Computed values

otherwise clean AlAs(001)-c(4×4)β, reaction C2H5* → C2H5(g) (desorption of a radical) at a surface As atom, a neighbouring As bears nothing, the dimer is the middle one of its block, 1.28 nm² cell
functional: r2SCAN+rVV10
As-C bond length before breaking: 1.97 Å